DFT results

According to rev-vdW-DF2, a bilayer of GaSe-type GaInS2 (S-Ga-In-S from the bottom) on GaSe-type GaInS2 (S-In-Ga-S from the bottom) midway between AbbA BaaB and AbbA CbbC stacking (registry given bottom first, anions in caps) (remark: not checked against measurements) has a relative energy with respect to AbbA BaaB stacking of 14.25 meV per unit cell and a d$_{int}$ (distance between the layers' facing atomic planes) of 3.184 angstrom.